a single Cu adatom on a 3% biaxially stretched Cu(110) surface was studied in PBEsol (remark: not checked against measurements), where its activation energy for adatom hopping along the easiest direction equals 0.280 eV, its hopping barrier in the direction with the second-lowest diffusion barrier equals 1.288 eV and its surface exchange barrier equals 0.405 eV.